Crystal; Space group; System; Theory; Remark; Result
clean GaP(110); -; "reaction GeH4(g) → GeH3* + H* (dissociative adsorption; GeH3 goes to the Ga atom and H to the P atom) at two bonded surface atoms (bare Ga and bare P), 1.25 nm² cell"; r2SCAN+rVV10; -; "d(Ge–Ga) of the new bond in the product 2.42 Å; d(H–P) of the new bond in the product 1.44 Å"
molybdenum monocarbide; P-6m2, #187; vacancy-mediated migration of Ag, substitutional on the Mo site, paired with V_Mo; RPBE on r2SCAN geometries; "not checked against measurements; activation energies built on it missed their lab check"; "E_m in the (001) plane 3.39 eV; upper bound on the 3D migration barrier 3.56 eV; highest saddle-point energy for solute jumps, relative to the most stable solute–vacancy pair 2.49 eV"
8-formula-unit perovskite BaZrO3 cell containing 1 Ca in place of Zr and 1 vacant O site; -; stress-free Pm cell, most stable ordering found, pseudocubic frame with a ≤ b ≤ c, single-domain state at 0 K, strain held fixed; DFT (LDA); "the same calculation in r2SCAN+rVV10 missed its lab check; the cell is polar, so this may be a frozen ferroelectric's response"; "average static dielectric constant 39.0; static relative permittivity along the a axis 42.6; ε_b(0) 37.9; c-axis static dielectric constant 36.6"
O diffusion along the Σ7 (111) twist grain boundary in fcc Cu; -; -; DFT (r2SCAN); this method missed its lab check; "energy of substitutional O relative to the lowest-energy O configuration there 0.52 eV; interstitial O energy relative to the most stable O site there 0.00 eV"
zinc-blende ZnS(110) with 1 H2S per top Zn (⅓ dissociated into SH and H); -; "Si atom (in Cl5Si2; bonded to 3 Cl and Si) of the adsorbed product of the step S-H* + Si2Cl6 → S-Si(SiCl3)Cl2* + HCl (SiCl3 = trichlorosilyl), adsorbed at an areal density of 0.82/nm²"; PBEsol ΔSCF on r2SCAN+rVV10 geometries; "its lab check passed, but had no case like this; the surface is metastable, as it has a lower form; the product may have lower forms"; binding energy E_b of the silicon 2p3/2 level with respect to the vacuum level of the surface without adsorbates (calibrated to one measured line) 107.56 eV
a-InZnO (In:Zn = 2:1); -; "O atom (bonded to 2 In and 2 Zn; 3.85 Å from the defect) at interstitial H (charge +1; as a hydroxyl; nearest metals Zn at 2.4 Å, In at 2.6 Å, In at 2.7 Å, In at 2.7 Å and Zn at 3.0 Å)"; LAK on r2SCAN geometries; "such values missed their lab check; a learned potential made the glass; includes a lasting rearrangement of the glass"; ¹⁷O quadrupolar coupling constant C_Q -2.92 MHz
GaN(10-10)-supported Zn_2 cluster (bare support); -; unreacted on the surface; HSE06+D3(BJ)//r2SCAN+rVV10; the same calculation in r2SCAN+rVV10 missed its lab check; energy difference between heaped or upright and flat-lying structures (former minus latter) 0.49 eV
α-quartz silicon(IV) oxide; P3_221, #154; Ga(Si)–P(Si), charge +1, spin 1/2, about C1 symmetry, nucleus: O with 2 Si at 1.60 to 1.64 Å, 2.51 Å from the atom with the most spin; PBEsol on HSE06 geometries; HSE06, which gave the structure, may spread the hole too far; "isotropic ¹⁷O HFCC -8.75 MHz; ¹⁷O dipolar hyperfine coupling T (A∥ = a_iso + 2T) -16.6 MHz; ¹⁷O NQCC -4.23 MHz; integrated spin magnetization in the atom's Voronoi volume 0.101 electrons"
bare Ir(111); -; "band of the rock of CH3 bonded to Si (mixed with the antisymmetric Si-C stretch of CH3 bonded to Si; the 2nd highest in wavenumber of 3 such; 2 modes per cell) at the reacting site before the step Cl* + SiMe3* → SiMe3Cl (earlier: SiMe3Cl dissociates at its bond to Cl), 1.0 nm² cell"; r2SCAN+rVV10; -; relative weight of the specified vibration in the band 57 %
reaction Ru(dmbd)(CO)3* → Ru(dmbd)(CO)2* + CO* on Al-terminated RuAl(100) precovered with 22.3 Ru per nm²; -; 1.61 nm² cell, dmbd: 2,3-dimethylbutadiene; r2SCAN+rVV10//rev-vdW-DF2; "the same calculation in rev-vdW-DF2 missed its lab check on clean surfaces' barriers; may include the slab's own magnetism; the search may have missed a lower arrangement of the layer"; transition-state energy relative to the gas-phase reactant -5.37 eV
perovskite CaTiO3 with 1 Ca replaced by Pb in a supercell of 8 formula units; -; stress-free, space group Pm; DD-PBE0 on r2SCAN+rVV10 geometries; not checked against measurements; calculated bandgap 3.07 eV
6-cation-layer free-standing (001) slab of C2/m θ-Al2O3; -; orientation referred to a 11.8 Å × 2.9 Å × 5.6 Å cell, 2×1 periodic cell, after adsorption of 3 H2O per 34 Å² on each face; one-shot HSE06 on r2SCAN+rVV10 orbitals and geometries; the same calculation in r2SCAN+rVV10 missed its lab check; average adsorption energy E_ads per H2O molecule, referenced to the clean slab (negative if favourable) -1.628 eV